Cd3S2Se [Imm2], neutral S_{Se} center, 30-atom supercell, referenced to the pure elements
functional: DFT (PBEsol)
E_f: -0.1 eV

CdHgSTe [R3m], neutral V_{S} center, 28-atom supercell, referenced to the pure elements
functional: PBE+D3(BJ)
remark: doubtful: it includes the strain energy of another functional's geometry
E_f: 2.1 eV